Relaxed structures from a DFT study of the gas-phase oxidative addition Rh(MeCp) + SiH4 → RhH(MeCp)(SiH3)

They can include metastable forms and fragments. Learned potentials proposed many of the starting structures.

A free molecule (6 C, 11 H, 1 Rh and 1 Si atoms, singlet), relaxed in ωB97X-D3(BJ):
19
pbc="F F F"
Rh -0.212 0.357 1.165
C 0.432 0.39 -1.946
H 0.41 1.489 -1.972
H 0.075 0.012 -2.918
H 1.476 0.071 -1.816
C -0.431 -0.134 -0.837
C -1.75 0.378 -0.474
H -2.196 1.294 -0.86
C -2.283 -0.469 0.499
H -3.227 -0.331 1.027
C -1.354 -1.567 0.711
H -1.501 -2.389 1.412
C -0.267 -1.413 -0.161
H 0.584 -2.084 -0.272
H 0.222 1.865 1.147
Si 2.069 0.606 1.278
H 2.693 1.627 0.386
H 2.795 -0.666 0.952
H 2.466 0.963 2.678

A free molecule (6 C, 11 H, 1 Rh and 1 Si atoms, singlet), relaxed in ωB97X-D3(BJ):
19
pbc="F F F"
Rh -0.319 -0.367 0.937
C -0.193 0.521 -2.302
H -0.805 -0.346 -2.59
H -0.857 1.389 -2.184
H 0.504 0.735 -3.13
C 0.569 0.245 -1.038
C 1.07 -1.036 -0.614
H 0.952 -1.972 -1.16
C 1.857 -0.846 0.575
H 2.385 -1.623 1.125
C 1.765 0.517 0.931
H 2.218 0.981 1.806
C 0.975 1.196 -0.066
H 0.754 2.263 -0.088
H -0.755 -1.711 1.603
Si -2.439 -0.191 1.174
H -3.316 0.932 0.699
H -1.018 0.312 2.286
H -3.348 -0.997 2.037
